Calculated properties

Crystal  Symmetry  Case  Functional  Result
N5Sc2TaZr  Cm  -  r²SCAN  mass per unit volume 6.41 g cm⁻³; energy relative to competing phases 36 meV/atom; cohesive energy per atom 6.86 eV atom⁻¹
NiSi3  I-4m2  no spin  r²SCAN  cell volume per atom 15.3 Å^3/atom